Computed values

r²SCAN predicts that a monoclinic Pd₂InTe(100) slab (P2₁/c, #14) has a γ_surf of 0.4 J/m2.

r²SCAN gives a tetragonal SmFe₄Al₈(101) slab (I4/mmm, #139) a γ_surf of 1.8 J/m2.

r2SCAN+rVV10 gives an orthorhombic Ti₂Sn₃O₁₀(010) slab (Cmm2, #35) a γ_surf of 1.2 J/m2.

r2SCAN+rVV10 gives an orthorhombic TlSn₂Te₃(105) slab (Immm, #71) a γ_surf of 0.4 J/m2.

r²SCAN predicts that the (01-15) surface of Mg3Rh4Sb (R-3m) has a γ_surf of 1.8 J/m2.

r²SCAN gives a cubic Nb₃AuZn(210) slab (P2₁3, #198) a γ_surf of 2.1 J/m2.

r²SCAN predicts that the (111) facet of cubic Ti(CO₃)₂ (titanium(IV) carbonate) (Pa3̄, #205) has a γ_surf of 0.7 J/m2.

r2SCAN+rVV10 predicts that a trigonal In₂Sb₄Se₉(011̄2) slab (P3̄c1, #165) has a γ_surf of 0.3 J/m2.

r²SCAN predicts that a hexagonal LaPdCd(101̄0) slab (P6̄2m, #189) has a γ_surf of 1.0 J/m2.

r²SCAN gives the (11-20) surface of LaZn5 (P6/mmm) a γ_surf of 1.2 J/m2.

r²SCAN gives a cubic Sc₁₁Ru₄(111) slab (Fm3̄m, #225) a γ_surf of 1.4 J/m2.

r2SCAN+U predicts that the (111) surface of BeFe2O4 (Pnma) (remark: may be polar) has a γ_surf of 1.5 J/m2.

r2SCAN+rVV10 gives a trigonal BiIn₃Te₂(011̄2) slab (P3̄m1, #164) a γ_surf of 0.4 J/m2.

r2SCAN+rVV10 gives a tetragonal Ga₄SnSb₂Te(132) slab (I4̄, #82) a γ_surf of 0.7 J/m2.

r2SCAN+rVV10 predicts that a monoclinic KSrN₄(111) slab (C2/m, #12) has a γ_surf of 0.4 J/m2.

GGA-PBEsol gives a trigonal SrGeTeO₆(112̄2) slab (P312, #149) a γ_surf of 1.0 J/m2.

r²SCAN predicts that the (10-14) surface of LaWN3 (R3c) has a γ_surf of 1.5 J/m2.

r²SCAN predicts that an orthorhombic Al₈SiO₁₄(011) slab (Pmc2₁, #26) (remark: may be polar) has a γ_surf of 1.3 J/m2.

r²SCAN gives a rhombohedral KZn₂(BO₃)Br₂(0001) slab (R32, #155) a γ_surf of 0.2 J/m2.

r²SCAN gives a tetragonal Sc₂Ni₃P₄(104) slab (P4̄m2, #115) (treated as non-magnetic) a γ_surf of 1.3 J/m2.

r2SCAN+rVV10 predicts that the (001) surface of AgInSnS4 (Imma) has a γ_surf of 0.6 J/m2.

r²SCAN gives a CsCl-type zirconium cobalt(221) slab a γ_surf of 2.2 J/m2.

r²SCAN gives the (100) facet of cubic CaAl₂O₄ (calcium monoaluminate) (Fd3̄m, #227) (remark: may be polar) a γ_surf of 1.7 J/m2.

r²SCAN predicts that the (310) surface of Y2MgGa2 (P4/mbm) has a γ_surf of 1.3 J/m2.